DFT results

Task: estimate the r²SCAN+SOC result for tetragonal Hf<sub>2</sub>GaSb<sub>3</sub> (space group P-4m2, tetragonal) (lattice fixed to that of Hf<sub>2</sub>SnSb<sub>3</sub>).
Answer: theoretical band gap E<sub>g</sub> 0.00 eV

Q: What does GGA-PBEsol give for orthorhombic SrAu<sub>2</sub>AlSn (space group Imm2, orthorhombic)?
A: The min. optical phonon freq. at Γ (imag. as negative) is 50.99 cm⁻¹.

Task: estimate the r²SCAN result for tetragonal ordered Ba<sub>0.5</sub>Sr<sub>0.5</sub>O (space group P4/mmm, tetragonal).
Answer: a 3.800 Å, length of lattice vector c 5.369 Å, crystal density 5.504 g/cm³, mean NN distance 2.684 Å and mean separation ⟨d⟩ between barium and its 6 closest neighbors 2.686 Å

Q: What does HSE06 give for tetragonal Fe<sub>5</sub>Ni (space group P4/mmm, tetragonal) (uniaxial [001] strain of +1.5%) (remark: not the ground state)?
A: The mean atomic volume is 12.4 Å^3/atom.

Q: What does PET-OMat-S (machine-learned potential) give for cubic Cs<sub>2</sub>NaAlF<sub>6</sub> (space group Fm-3m, cubic) ((001) biaxial strain, ε<sub>∥</sub> = +2%, ε<sub>⊥</sub> = 0)?
A: The min. optical phonon freq. at Γ (imag. as negative) is 72.67 cm⁻¹.

Task: estimate the PET-OMat-S (machine-learned potential) result for Y2Ni2Ga (space group Immm) (-1.5% biaxial strain in the (001) plane).
Answer: mean atomic volume 18.4 Å^3/atom

Q: What does GGA-PBEsol give for tetragonal Ag<sub>2</sub>HgGeS<sub>4</sub> (space group I-42m, tetragonal) ((001) plane strained biaxially by -3%) (remark: without LO-TO splitting)?
A: The maximum zone-center phonon frequency (no LO-TO splitting) is 379 cm⁻¹.

Task: estimate the HSE06 result for hexagonal VPdNi (space group P-6m2, hexagonal).
Answer: ΔH<sub>f</sub> -0.14 eV atom⁻¹

Q: What does CHGNet 0.3.0 (machine-learned potential) give for trigonal Nb<sub>2</sub>C (space group P-3m1, trigonal) (uniaxial [0001] strain of -3.6%) (remark: without LO-TO splitting)?
A: The maximum zone-center phonon frequency (no LO-TO splitting) is 302 cm⁻¹.

Q: What does HSE06 give for rhombohedral Lu<sub>2</sub>SiS (space group R-3m, rhombohedral)?
A: The ΔH<sub>f</sub> is -1.43 eV atom⁻¹.

Task: estimate the optB86b-vdW result for cubic Mo<sub>6</sub>RuCo (space group Pm-3, cubic).
Answer: mean atomic volume 14.8 Å^3/atom

Q: What does BEEF-vdW give for orthorhombic Hf<sub>2</sub>ZrMoC<sub>4</sub> (space group Pmmm, orthorhombic) (remark: doubtful: the average over energy may be far from the value at the Fermi level itself, and can even change the other way)?
A: The near-Fermi-level density of states (DOS, window half-width ≈ 0.2 eV) is 0.382 states/eV per atom.